Computed values

Compound; Space group; Theory; Magnetic moment [μB/atom]
YScS₃; Pnma; r2SCAN; 0.0